Calculated properties

compound & system & theory & remark & Bader topological charge of Ne [e] & maximum atomic displacement of the glass [Å] & strain energy E_strain of the host glass [eV] \\
\hline
phosphosilicate glass (PSG) with P:Si = 1:8 (Si₃₂P₄O₇₄ model) & one Ne atom, at one cell's bottleneck, in a ring of 6 Si and 6 O atoms, centred 2.25 Å from the nearest atom of the undisturbed glass, closest contact Ne to O 2.46 Å, at the transition state & r2SCAN+rVV10 & the glass is a bond-switching model; the top is approximate, as no saddle converged & -0.03 & 0.89 & 0.19 \\
Al₂O₃ glass & one Ne atom, at one cell's lowest site, centred 2.51 Å from the nearest atom of the undisturbed glass, closest contact Ne to O 2.60 Å, at rest & r2SCAN+rVV10 & a learned potential made the glass & -0.05 & 0.09 & 0.02 \\
a-SiC:H with 42 at.% H (modeled as Si₄₀C₄₄H₆₀) & one Ne atom, at one cell's bottleneck, in a ring of 9 Si and 9 C atoms, centred 1.67 Å from the nearest atom of the undisturbed glass, closest contact Ne to H 2.05 Å, at the transition state & r2SCAN+rVV10 & the glass is a bond-switching model & -0.06 & 0.51 & 0.31 \\
H-free a-SiO_xC_y with 9 at.% C (cell composition Si₄₂C₁₀O₆₄) & one Ne atom, at one cell's lowest site, centred 2.92 Å from the nearest atom of the undisturbed glass, closest contact Ne to O 2.92 Å, at rest & r2SCAN+rVV10 & the glass is a bond-switching model & -0.01 & 0.07 & 0.00 \\
Si₄₄N₆₂H₂₆ model of a-SiN:H with 20% hydrogen content & one Ne atom, at one cell's bottleneck, in a ring of 6 Si and 6 N atoms, centred 1.66 Å from the nearest atom of the undisturbed glass, closest contact Ne to H 1.96 Å, at the transition state & r2SCAN+rVV10 & the glass is a bond-switching model & -0.06 & 0.64 & 0.67 \\
ZrO₂ glass & one Ne atom, at one cell's lowest site, centred 2.37 Å from the nearest atom of the undisturbed glass, closest contact Ne to O 2.44 Å, at rest & r2SCAN+rVV10 & a learned potential made the glass & -0.05 & 0.14 & 0.06 \\
fluorine-doped silicate glass (SiOF) with 7 at% F (Si₃₆F₈O₆₈ supercell) & one Ne atom, at one cell's bottleneck, in a ring of 8 Si and 8 O atoms, centred 2.38 Å from the nearest atom of the undisturbed glass, closest contact Ne to O 2.58 Å, at the transition state & r2SCAN+rVV10 & the glass is a bond-switching model & -0.02 & 0.20 & 0.06 \\
SiO₂ glass & one Ne atom, at one cell's bottleneck, in a ring of 7 Si and 7 O atoms, centred 2.05 Å from the nearest atom of the undisturbed glass, closest contact Ne to O 2.49 Å, at the transition state & r2SCAN+rVV10 & a learned potential made the glass & -0.03 & 0.48 & 0.18 \\
Si₄₆N₃₂C₂₆H₂₈ model of a-SiCN:H at 21 at% H & one Ne atom, at one cell's bottleneck, in a ring of 9 Si, 4 C and 5 N atoms, centred 1.45 Å from the nearest atom of the undisturbed glass, closest contact Ne to H 1.82 Å, at the transition state & r2SCAN+rVV10 & the glass is a bond-switching model & -0.05 & 0.84 & 0.39 \\
Nb₂O₅ glass & one Ne atom, at one cell's lowest site, centred 2.89 Å from the nearest atom of the undisturbed glass, closest contact Ne to O 2.91 Å, at rest & r2SCAN+rVV10 & a learned potential made the glass & -0.02 & 0.01 & 0.00 \\